With r2SCAN meta-GGA, we obtain for orthorhombic Hf2ZrAlN(011) [Cmcm, orthorhombic] a surface formation energy of 2.08 J m⁻².
With r²SCAN+rVV10, we obtain for beta-divanadium pentoxide(001) [P2_1/m, monoclinic] a surface formation energy of 0.20 J m⁻².
With r2SCAN meta-GGA, we obtain for orthorhombic Sr2Pd2Ge(111) [Fdd2, orthorhombic] a surface formation energy of 0.77 J m⁻².
With r2SCAN meta-GGA, we obtain for tetragonal RuIr3(213) [I4/mmm, tetragonal] a surface formation energy of 3.02 J m⁻².
Calculations on monoclinic SrFe2(SeO3)4(112) [P2/m, monoclinic] with r²SCAN+U yield a surface formation energy of 0.44 J m⁻².
With r2SCAN meta-GGA, we obtain for tetragonal In11S16(001) [P-4m2, tetragonal] a surface formation energy of 0.27 J m⁻².
Calculations on D024 TiPt3(20-21) [P6_3/mmc, hexagonal] with r2SCAN meta-GGA yield a surface formation energy of 2.21 J m⁻².
With r²SCAN+rVV10, we obtain for monoclinic BeSiAsP(010) [Cc, monoclinic] a surface formation energy of 1.24 J m⁻².
With r²SCAN+rVV10, we obtain for a (012)-oriented surface of triclinic (XeF2)(N2O4) [P-1, triclinic] a surface formation energy of 0.15 J m⁻².
Calculations on monoclinic Cu2HgSiSeS3(001) [Cm, monoclinic] with r2SCAN meta-GGA yield a surface formation energy of 0.34 J m⁻².
Calculations on hexagonal LaRh6Ge4(20-21) [P-6m2, hexagonal] with r2SCAN meta-GGA yield a surface formation energy of 1.61 J m⁻².
Calculations on tetragonal Zr2Ga(101) [I4/mcm, tetragonal] with r2SCAN meta-GGA yield a surface formation energy of 1.80 J m⁻².
With r²SCAN+rVV10, we obtain for monoclinic LaCu2In2(310) [C2/m, monoclinic] a surface formation energy of 1.04 J m⁻².
With r2SCAN meta-GGA, we obtain for the (001) surface of SrNiSn3 [I4mm] (no spin) a surface formation energy of 0.79 J m⁻².
With r2SCAN meta-GGA, we obtain for the (310) surface of Mg2GeO4 [Fd-3m] a surface formation energy of 2.00 J m⁻².
With r2SCAN meta-GGA, we obtain for orthorhombic PdCd6(110) [Cmcm, orthorhombic] a surface formation energy of 0.73 J m⁻².
With r2SCAN meta-GGA, we obtain for orthorhombic Ca2Ga2S5(111) [Pbca, orthorhombic] a surface formation energy of 0.57 J m⁻².
Calculations on a (100)-oriented surface of crednerite (CuMnO2) with r2SCAN meta-GGA yield a surface formation energy of 0.40 J m⁻².
Calculations on the (100) surface of Fe5Ge2B [I4/mcm] with r2SCAN meta-GGA yield a surface formation energy of 1.44 J m⁻².
Calculations on orthorhombic Fe5Co6Si(100) [Immm, orthorhombic] with r2SCAN meta-GGA yield a surface formation energy of 2.56 J m⁻².
Calculations on trigonal Mg6Sn2Ge(0001) [P-3m1, trigonal] with r2SCAN meta-GGA yield a surface formation energy of 0.53 J m⁻².
With r2SCAN meta-GGA, we obtain for orthorhombic SrTi2O5(021) [Cmcm, orthorhombic] a surface formation energy of 0.79 J m⁻².
With r2SCAN meta-GGA, we obtain for the (001) surface of TaMo3 [Immm] a surface formation energy of 3.03 J m⁻².
Calculations on orthorhombic Cs2Te3(001) [Cmc2_1, orthorhombic] with r2SCAN meta-GGA yield a surface formation energy of 0.14 J m⁻².
With r²SCAN+rVV10, we obtain for tetragonal NdGaSb2(116) [I-42d, tetragonal] a surface formation energy of 0.82 J m⁻².
With r2SCAN meta-GGA, we obtain for C15 ZrCo2(331) [Fd-3m, cubic] a surface formation energy of 2.33 J m⁻².
With r2SCAN meta-GGA, we obtain for Cu3Au-type LiAu3(221) a surface formation energy of 0.98 J m⁻².
With r2SCAN meta-GGA, we obtain for orthorhombic Mn4Fe3Al(001) [Immm, orthorhombic] a surface formation energy of 2.25 J m⁻².
Calculations on tetragonal ErAgTe2(001) [P-42_1m, tetragonal] with r²SCAN+rVV10 yield a surface formation energy of 0.52 J m⁻².
With r2SCAN meta-GGA, we obtain for monoclinic Li6In3Sn(102) [P2_1/m, monoclinic] a surface formation energy of 0.52 J m⁻².
Calculations on hexagonal GdV6Sn6(10-10) [P6/mmm, hexagonal] with r2SCAN meta-GGA yield a surface formation energy of 1.38 J m⁻².
Calculations on monoclinic Na2Y2B2TeO10(010) [P2_1/c, monoclinic] with r²SCAN+rVV10 yield a surface formation energy of 0.89 J m⁻².